According to MACE-MPA-0 (machine-learned potential), Cd₄HgS₂Te₃ (Cm, no. 8) has a cell volume per atom of 32 Å³ per atom. At the PBEsol level, In2GaAs2Sb (Imm2) shows a cell volume per atom of 28 Å³ per atom. According to LDA, RuNbN₂ (R-3m, no. 166) has a cell volume per atom of 10 Å³ per atom. At the LDA level, Cd₂STe (P3m1, no. 156) (+2% equibiaxial strain in (0001)) shows a cell volume per atom of 29 Å³ per atom.